DFT results

[r²SCAN+rVV10] Ta2O3I4 (space group C2/m), temperature: 300: Γ_4ph/Γ_total of heat-carrying phonons at 300 K (r2SCAN, BTE) = 15 %, cutoff MFP giving half of the total lattice thermal conductivity at 300 K by the BTE with the r2SCAN meta-GGA = 12.4 nm
[r2SCAN meta-GGA] AlTaO₄ (space group I4₁md, tetragonal), temperature: 300: Γ_4ph/Γ_total of heat-carrying phonons at 300 K (r2SCAN, BTE) = 5 %, cutoff MFP giving half of the total lattice thermal conductivity at 300 K by the BTE with the r2SCAN meta-GGA = 40.1 nm
[r²SCAN+rVV10] YbBr₂ (space group Pbcn, orthorhombic): Γ_4ph/Γ_total of heat-carrying phonons at 300 K (r2SCAN, BTE) = 17 %, phonon thermal conductivity κ_ph in the direction where it is highest, from the Boltzmann equation with r2SCAN at 300 K = 0.89 W/(m K)
[r2SCAN meta-GGA] CeThN2Te (space group I4mm), temperature: 300: Γ_4ph/Γ_total of heat-carrying phonons at 300 K (r2SCAN, BTE) = 14 %, cutoff MFP giving half of the total lattice thermal conductivity at 300 K by the BTE with the r2SCAN meta-GGA = 22.7 nm
[r2SCAN meta-GGA] NaNbS₂ (space group P6₃/mmc, hexagonal), temperature: 300: Γ_4ph/Γ_total of heat-carrying phonons at 300 K (r2SCAN, BTE) = 9 %, cutoff MFP giving half of the total lattice thermal conductivity at 300 K by the BTE with the r2SCAN meta-GGA = 34.3 nm
[r2SCAN meta-GGA] SnTaN₃ (space group Cc, monoclinic), temperature: 300, grain: 50: Γ_4ph/Γ_total of heat-carrying phonons at 300 K (r2SCAN, BTE) = 11 %, cutoff MFP giving half of the total lattice thermal conductivity at 300 K by the BTE with the r2SCAN meta-GGA = 75.6 nm, bulk-normalised phonon thermal conductivity κ_ph/κ_ph,bulk at grain size d = 50 nm and T = 300 K (r2SCAN) = 43 %
[r²SCAN+rVV10] BaTe₃ (space group P-42₁m, tetragonal), temperature: 300: Γ_4ph/Γ_total of heat-carrying phonons at 300 K (r2SCAN, BTE) = 9 %, cutoff MFP giving half of the total lattice thermal conductivity at 300 K by the BTE with the r2SCAN meta-GGA = 8.1 nm
[r2SCAN meta-GGA] TiPtSi (space group F-43m, cubic), temperature: 300: Γ_4ph/Γ_total of heat-carrying phonons at 300 K (r2SCAN, BTE) = 3 %, cutoff MFP giving half of the total lattice thermal conductivity at 300 K by the BTE with the r2SCAN meta-GGA = 108.9 nm, lattice thermal conductivity enhancement on isotopic purification at 300 K (r2SCAN) = 4.6 %
[r2SCAN meta-GGA] MgNb₂O₄ (space group Pnnm, orthorhombic), temperature: 300: Γ_4ph/Γ_total of heat-carrying phonons at 300 K (r2SCAN, BTE) = 3 %, cutoff MFP giving half of the total lattice thermal conductivity at 300 K by the BTE with the r2SCAN meta-GGA = 40.2 nm
[r2SCAN meta-GGA] pyrite-type CoPS, temperature: 300: Γ_4ph/Γ_total of heat-carrying phonons at 300 K (r2SCAN, BTE) = 5 %, cutoff MFP giving half of the total lattice thermal conductivity at 300 K by the BTE with the r2SCAN meta-GGA = 68.9 nm
[r2SCAN meta-GGA] cobaltite (CoAsS), temperature: 300: Γ_4ph/Γ_total of heat-carrying phonons at 300 K (r2SCAN, BTE) = 3 %, cutoff MFP giving half of the total lattice thermal conductivity at 300 K by the BTE with the r2SCAN meta-GGA = 79.3 nm